Formula; Space group; Theory; Average Bader charge of Na [e]; Average Bader charge of Pd [e]; Average Bader charge of C [e]
Na₂PdC₂; No. 164; r2SCAN; 0.84; -0.31; -0.68